Crystal  Symmetry  Case  Theory  Result
Ga2NP  P3m1  -1.2% biaxial strain in the (0001) plane  PET-OMAD-S (machine-learned potential)  cell volume per atom 15 Å³/atom
Ga3AlIn2N6  P31m  -  HSE06@PBE  calculated electronic band gap 2.4 eV